First-principles data

Compound & Symmetry & Theory & Result \\
\hline
monoclinic In2GaAlN4 & Pm & LAK & volume 13.6 Å³ per atom \\
tetragonal MoRu2Al & P4/mmm & PBEsol & bulk modulus 264 GPa \\